Simulation summary

compound & symmetry & method & result \\
\hline
double perovskite Sr2ScNbO6 & No. 14 & hybrid DFT (HSE06) & calculated band gap 4.58 eV \\
Fe3VS4 & No. 186 & r2SCAN+rVV10 & largest altermagnetic splitting 0.22 eV; lead of the best altermagnetic order over the best other 56.7 meV per magnetic atom \\
Li2HfN2 & No. 164 & hybrid DFT (HSE06) & calculated band gap 2.93 eV \\
Ti2Mn4Pd3 & No. 129 & DFT (r2SCAN) & net moment 0.00 μB per atom \\